compound & symmetry & theory & elastic-constant Debye temperature T$_D$ [K] \\
\hline
CsNaCdS2 & I-4m2 & HSE & 180.4 \\